Simulation summary

compound & space group & system & method & remark & kL (300 K, defect conc. 1e17 cm⁻³) [W/m-K] & 300 K lattice thermal conductivity at a defect density of 1E18 cm-3 [W/m-K] & lattice thermal conductivity (LTC) with 1 × 10^19 defects/cm^3 at room temperature [W/m-K] & lattice heat conductivity for 1 × 10²⁰ defects per cubic centimetre at room temperature [W/m-K] \\
\hline
3C-SiC & F-43m & Al on C's site, charge +3, 2 unpaired electrons, Al relaxed off the site, like an interstitial beside a vacancy, no free-carrier scattering & r2SCAN + T-matrix and Boltzmann transport & this method missed its lab check on dopants that give free carriers; the defect's scattering is probably a little low; leaves out scattering by the defect's spin or reorientation; may not be converged in the phonon mesh & 502 & 475 & 356 & 178 \\